DFT results

We ran DFT (PBEsol) on trigonal Cd2MgO4Zn (space group P3m1, trigonal) and found that its computed energy band gap is 0.33 eV.
When tetragonal FeO6Sr2Ti (space group P4/mmm, tetragonal) is calculated with HSEsol, the computed energy band gap is 0.00 eV.
When Ga2Al2N3As (space group P3m1) is calculated with SCAN, the computed energy band gap is 0.00 eV.
When Si4GeC3 (space group P-43m) (+2% uniaxial strain along [111], other dimensions held) is calculated with r2SCAN meta-GGA, the computed energy band gap is 0.00 eV.
We ran MS2 on tetragonal Hf2Ni2Sn (space group P4/mbm, tetragonal) (uniaxial [100] strain of +1.5%) and found that its computed energy band gap is 0.00 eV.
When MgZnS2 (space group Cm) (+2.4% biaxial strain in the (001) plane, other dimensions held) is calculated with DFT (PBE), the computed energy band gap is 2.43 eV.
We ran BLYP on cubic BiFeRu2 (space group Fm-3m, cubic) and found that its computed energy band gap is 0.00 eV.
When tetragonal MoNTa (space group P4/nmm, tetragonal) is calculated with DFT-LDA, the computed energy band gap is 0.00 eV.